First-principles data

We ran r2SCAN on orthorhombic ScCoSi (space group Pnma, #62) (remark: without LO-TO splitting) and found that its top optical phonon is 410 cm-1.
We ran r2SCAN+rVV10 on trigonal Ba₂MnTiSe₆ (space group P3̄m1, #164) (remark: has imaginary modes; without LO-TO splitting) and found that its top optical phonon is 303 cm-1.
When orthorhombic Sr₂WO₅ (space group Pnma, #62) is calculated with r2SCAN (remark: has imaginary modes; without LO-TO splitting), the top optical phonon is 871 cm-1.
When monoclinic Ga₂CrMoO₆ (space group C2/c, #15) is calculated with r2SCAN+U (remark: without LO-TO splitting), the top optical phonon is 736 cm-1.
When monoclinic La₂CoCrO₆ (space group P2₁/c, #14) is calculated with r2SCAN+U (remark: without LO-TO splitting), the top optical phonon is 692 cm-1.
We ran r2SCAN+U on rhombohedral Ca₃MgMnO₆ (space group R3̄c, #167) (remark: without LO-TO splitting) and found that its top optical phonon is 676 cm-1.
When orthorhombic CaCo₂Ga₃ (space group Cmcm, #63) is calculated with r2SCAN (remark: without LO-TO splitting), the top optical phonon is 300 cm-1.
We ran r2SCAN on orthorhombic RbLi₆(BO₃)₂F (space group Pnma, #62) (remark: without LO-TO splitting) and found that its top optical phonon is 1387 cm-1.
When rhombohedral Mn₃Fe₃Si₂ (space group R3m, #160) is calculated with r2SCAN (remark: without LO-TO splitting), the top optical phonon is 355 cm-1.
We ran r2SCAN on orthorhombic SrZn(CN₂)₂ (space group Cmcm, #63) (remark: has imaginary modes; without LO-TO splitting) and found that its top optical phonon is 2246 cm-1.
We ran r2SCAN+rVV10 on monoclinic Cu₂ZnGeTe₃S (space group Cm, #8) (remark: without LO-TO splitting) and found that its top optical phonon is 310 cm-1.
When In2Te2S (space group I41md) is calculated with r2SCAN+rVV10 (remark: without LO-TO splitting), the top optical phonon is 336 cm-1.